First-principles data

crystal, space group, method, shear modulus [GPa], modulus of elasticity in tension [GPa], Poisson ratio, crystallographic density Dx [g/cm^3], bulk modulus [GPa], A^U
Ba2SrAs, R3m, r²SCAN+rVV10, 5.6, 14.8, 0.31, 3.41, 13.0, 1.9